We ran harmonic transition-state theory on rev-vdW-DF2 on the reaction Ru(CH3C(CH2)CHC(CH2)CH2)(EtCp)* → Ru(EtCp)* + CH3C(CH2)CHC(CH2)CH2* on Ru(10-15) (remark: this method missed its lab check on barriers) and found that its lg(k_fwd/s⁻¹) at 200 °C is 11.2, its lg(k_fwd/s⁻¹) at 300 °C is 11.5, its lg(k_fwd/s⁻¹) at 400 °C is 11.7 and its log10 of the reverse rate constant in s⁻¹ at 300 °C, per site at unit coverages is 1.4.
When the reaction MoH2Cp2* → MoHCp2* + H* on Mo(321) is calculated with harmonic transition-state theory on RPBE//rev-vdW-DF2 (remark: the barrier may be too low, as DFT didn't follow the whole path; it probably has a faster way to split), the lg(k_fwd/s⁻¹) at 200 °C is 12.6, the lg(k_fwd/s⁻¹) at 300 °C is 12.6, the lg(k_fwd/s⁻¹) at 400 °C is 12.7, the log10 of the reverse rate constant in s⁻¹ at 300 °C, per site at unit coverages is 4.9 and the log10 of the reactive uptake coefficient per gas-surface collision at T = 300 °C is 0.0.
We ran harmonic transition-state theory on r²SCAN+rVV10//rev-vdW-DF2 on the reaction SiHN(CH3)2* → SiN(CH3)2* + H* on Si-terminated C49-TiSi2(021) (axes a < c < b) (remark: the same calculation in rev-vdW-DF2 missed its lab check on barriers) and found that its lg(k_fwd/s⁻¹) at 200 °C is 10.3, its lg(k_fwd/s⁻¹) at 300 °C is 11.1, its lg(k_fwd/s⁻¹) at 400 °C is 11.6 and its log10 of the reverse rate constant in s⁻¹ at 300 °C, per site at unit coverages is 5.8.
When conversion of the ring species cyclo[C(CH)CHCHCHCH]* to cyclo[C(C)CHCHCHCH]* with release of H* onto Rh(211) is calculated with harmonic transition-state theory on rev-vdW-DF2 (remark: this method missed its lab check on barriers), the lg(k_fwd/s⁻¹) at 200 °C is 11.8, the lg(k_fwd/s⁻¹) at 300 °C is 12.0, the lg(k_fwd/s⁻¹) at 400 °C is 12.2 and the log10 of the reverse rate constant in s⁻¹ at 300 °C, per site at unit coverages is 7.6.